free-standing (101) slab of tetragonal (P42/nmc) Hf<sub>0.5</sub>Zr<sub>0.5</sub>O<sub>2</sub> with 5 cation layers, 3.6 x 3.6 x 5.2 Å reference cell for hkl, interleaved Hf and Zr planes, top and bottom surfaces each with 2 H<sub>2</sub>O adsorbed per 45 Å² cell; r2SCAN+rVV10 (remark: not checked against measurements; it may have no barrier to the lower form; only metastable); energy above the lowest structure found for this film 7 meV per cation
isolated slab with 4 metal-atom layers built from bulk antipolar Pbca HfO<sub>2</sub> in the (010) orientation, 10.0 x 5.2 x 5.0 Å reference cell for hkl, uncovered surfaces; r2SCAN+rVV10 (remark: not checked against measurements; it may have no barrier to the lower form; only metastable); energy above the lowest structure found for this film 77 meV per cation